- Fe1 Hf3 Sc2 (P63/mmc): r2SCAN elastic constant C33 142.6 GPa, elastic constant C44 0.47 GPa, Poisson's ratio (Hill average) 0.424
- MgTiCl6 (R-3): HISS elastic constant C33 68.02 GPa, elastic constant C44 26.06 GPa, Poisson's ratio (Hill average) 0.164, longitudinal speed of sound in a polycrystal 4.529 km/s, transverse speed of sound in a polycrystal 2.873 km/s, elastic Debye temperature 332.2 K
- In1 Sc2 Se1 (P63/mmc): r2SCAN elastic constant C33 127.7 GPa, elastic constant C44 61.53 GPa, Poisson's ratio (Hill average) 0.256, longitudinal speed of sound in a polycrystal 5.029 km/s, transverse speed of sound in a polycrystal 2.879 km/s, elastic Debye temperature 336.9 K
- Co1 Hf2 (I4/mcm): PBEsol elastic constant C33 218.6 GPa, elastic constant C44 34.97 GPa, Poisson's ratio (Hill average) 0.391
- Al2 As3 In4 P3 (P3m1), lattice parameters set to In4Ga2P3As3 values: r2SCAN elastic constant C33 134.8 GPa, elastic constant C44 30.61 GPa, Poisson's ratio (Hill average) 0.279, longitudinal speed of sound in a polycrystal 5.035 km/s, transverse speed of sound in a polycrystal 2.790 km/s, elastic Debye temperature 315.6 K
- Os4 Pt5 (I4/mmm): r2SCAN elastic constant C33 521.2 GPa, elastic constant C44 178.1 GPa, Poisson's ratio (Hill average) 0.294, longitudinal speed of sound in a polycrystal 4.923 km/s, transverse speed of sound in a polycrystal 2.659 km/s, elastic Debye temperature 360.4 K
- O1 S2 Sc2 (P4/nmm): rVV10 elastic constant C33 142.7 GPa, elastic constant C44 8.85 GPa, Poisson's ratio (Hill average) 0.353
- WTaS4 (P-6m2): r2SCAN+D3(BJ) elastic constant C33 58.48 GPa, elastic constant C44 12.50 GPa, Poisson's ratio (Hill average) 0.247
- Mo4 Nb5 W1 (P4/mmm): r2SCAN elastic constant C33 393.5 GPa, elastic constant C44 57.28 GPa, Poisson's ratio (Hill average) 0.346, longitudinal speed of sound in a polycrystal 5.700 km/s, transverse speed of sound in a polycrystal 2.768 km/s, elastic Debye temperature 362.3 K
- Br6 Na2 Pd1 (R-3): rev-vdW-DF2 elastic constant C33 21.25 GPa, elastic constant C44 9.41 GPa, Poisson's ratio (Hill average) 0.294
- Ta3PdAu2 (P4/mmm): PBEsol elastic constant C33 329.3 GPa, elastic constant C44 129.6 GPa, Poisson's ratio (Hill average) 0.329, longitudinal speed of sound in a polycrystal 4.371 km/s, transverse speed of sound in a polycrystal 2.205 km/s, elastic Debye temperature 288.9 K
- Cu6 Ni1 (R-3): HSE06 elastic constant C33 243.3 GPa, elastic constant C44 43.38 GPa, Poisson's ratio (Hill average) 0.332, longitudinal speed of sound in a polycrystal 4.839 km/s, transverse speed of sound in a polycrystal 2.426 km/s, elastic Debye temperature 356.8 K